Simulation summary

* Tl₃AsS₃ (#160), (0001) biaxial strain, ε = +1.6%: GW (G0W0 from PBE) calculated VBM–CBM gap 1.32 eV